Calculated properties

Task: estimate the PBEsol result for MnPdTe4 (P2/m).
Answer: lattice parameter a 5.385 Å, lattice parameter b 3.888 Å, length of lattice vector c 6.842 Å, crystal density 7.789 g/cm³, avg. NN distance rNN 2.622 Å and mean interatomic distance between palladium and its 6 nearest neighbouring atoms 2.690 Å

Task: estimate the r2SCAN result for Au substituting for Ru in RuO2 (Pa-3) (1 in 16).
Answer: lattice parameter a 4.855 Å, mean distance between the dopant and its 6 nearest neighbours 2.113 Å and atomic volume change ΔΩ/Ω0 1.036 %

Q: What does r2SCAN give for orthorhombic AlGa5Sb6 (Pmm2, #25)?
A: The lattice parameter a is 4.340 Å, the lattice parameter b is 13.05 Å and the length of lattice vector c is 6.130 Å.

Q: What does r2SCAN give for rhombohedral Zn2CsBO3Cl2 (R32, #155)?
A: The lattice parameter a is 4.992 Å and the length of lattice vector c is 28.93 Å.